Computed values

With HSE06, we obtain for MgZnY₄O₈ [F4̄3m, cubic] a volume of 14.2 A^3/atom.